At the hybrid DFT (HSE06) level, CaAuAs (space group P63mc) (remark: doubtful: it includes the strain energy of another functional's geometry) shows a formation energy per atom of -0.9 eV/atom.